Computed values

Within PBEsol, a neutral Se-site vacancy (next to 2 Hf and 1 Sn) in Hf2TaSn2Se10 (C2/m) (45-atom cell) (remark: doubtful: the cells may differ in a second way, such as a distortion that only some of them made, so their differences needn't come from the stated change) is found to have an electronic density of states near the Fermi level (within about 0.4 eV) of 0.231 states/eV per atom.
Within HSE06, Cu3AsSe4 (I-42m) (remark: doubtful: the average over energy may be far from the value at the Fermi level itself, and can even change the other way) is found to have an electronic density of states near the Fermi level (within about 0.4 eV) of 0.044 states/eV per atom.
Within PBEsol, a vanadium substitutional on W in WMoS2Se2 (Pmn2_1) (1 in 4) (remark: doubtful: it includes the strain energy of another functional's geometry) is found to have a substitution energy of -0.15 eV.
A Pt substitutional on Pd in PdTe2 (P-3m1) (1 in 9) was studied in optB88-vdW, where its electronic density of states near the Fermi level (within about 0.4 eV) equals 0.464 states/eV per atom.